## Ag2ScTe3 (C2/m)
r²SCAN+rVV10 results
DOS(E<sub>F</sub>): 0.40 per eV per atom

## tetragonal ThPS (#129)
r2SCAN results
DOS(E<sub>F</sub>): 0.31 per eV per atom

## C14 Laves phase TaCo<sub>2</sub>
r2SCAN results
DOS(E<sub>F</sub>): 1.11 per eV per atom

## rhombohedral ScZr<sub>3</sub>Ni<sub>8</sub> (#160)
r2SCAN results
DOS(E<sub>F</sub>): 0.73 per eV per atom

## tetragonal ThMn<sub>2</sub>Ge<sub>2</sub> (#139)
r2SCAN results
DOS(E<sub>F</sub>): 0.26 per eV per atom

## rhombohedral Ba<sub>3</sub>Sr<sub>2</sub>In<sub>2</sub> (#166)
r2SCAN results
DOS(E<sub>F</sub>): 0.80 per eV per atom

## orthorhombic YSc<sub>3</sub>Ga<sub>2</sub> (#26)
r2SCAN results
DOS(E<sub>F</sub>): 0.61 per eV per atom

## Mg5Ga4Ge (P4/mmm)
r2SCAN results
DOS(E<sub>F</sub>): 0.32 per eV per atom

## BiSn3Te4 (R-3m)
r²SCAN+rVV10 results
DOS(E<sub>F</sub>): 0.53 per eV per atom

## cubic MgInCr<sub>4</sub>Se<sub>8</sub> (#216)
r2SCAN results
DOS(E<sub>F</sub>): 0.43 per eV per atom

## orthorhombic CaBi<sub>2</sub>NpO<sub>8</sub> (#65)
r2SCAN results
DOS(E<sub>F</sub>): 0.15 per eV per atom

## CaPd2Sn2 (C2/m)
r2SCAN results
DOS(E<sub>F</sub>): 0.32 per eV per atom